{"compound": "monoclinic hafnium dioxide", "system": "missing O atom next to interstitial H, O site, CN = 4 (Hf), d_avg = 2.20 Å, M = 1 μB (q = 0), 0 μB (q = -1), metastable at q = 0", "method": "DD-r2SCAN + one-dimensional multiphonon theory with HSE06 coupling", "remark": "one charge is never the lowest (negative U); one vibration describes it poorly; other routes probably dominate; such values missed their lab check badly, and real capture can be far faster", "direct nonradiative multiphonon electron capture cross section at room temperature, initial charge state 0 [cm²]": 4e-17}